Computed values

formula  case  functional  calculated bandgap energy [eV]
B2 AuMg  +2.25% biaxial strain in the (001) plane  DFT (PBEsol)  0.0